With rev-vdW-DF2, we obtain for a 3-atom Ta nanocluster on the (101) face of α-cristobalite SiO$_{2}$ carrying 2.4 Me3SiO groups/nm² and 2.4 OH groups/nm² (most stable structure located, not reacted with the substrate) (remark: the same calculation in r2SCAN+rVV10 missed its lab check; an atom lies within the surface; may include a change of the surface itself; rests on an intact structure that is metastable against reacting with the surface) an adatom detachment energy (one atom, final state an isolated adatom) of 5.24 eV.
Calculations on Co_5 on clean RuAl(110) (most stable structure located, not reacted with the substrate) with r2SCAN+rVV10 (remark: this method missed its lab check; a larger cell may hold a lower, longer shape; the program warned about an electronic state; the slab's magnetism may be an artefact) yield an adatom detachment energy (one atom, final state an isolated adatom) of 0.54 eV.
Calculations on Mg_6/β-Si$_{3}$N$_{4}$(0001) (bare surface) (most stable structure located, not reacted with the substrate) with PBEsol (remark: the same calculation in r2SCAN+rVV10 missed its lab check; an atom lies within the surface; the intact adatom is only metastable; the surface is metastable, as it has a lower form; the flat form isn't level) yield an adatom detachment energy (one atom, final state an isolated adatom) of -0.74 eV.
With r2SCAN+rVV10, we obtain for Mg4 cluster on Al(111) (most stable structure located, not reacted with the substrate) (remark: this method missed its lab check; the program warned about an electronic state) an adatom detachment energy (one atom, final state an isolated adatom) of 0.45 eV.